3C-silicon carbide, Na substituting for Si, neutral charge state, spin magnetic moment 3 μ_B by r2SCAN + T-matrix (remark: not checked against measurements; leaves out scattering by the defect's spin or reorientation; the change in the bonds probably reaches beyond the atoms calculated) => lowest phonon resonance frequency (sharp or broad resonance) in the scattering phase shifts 5.2 THz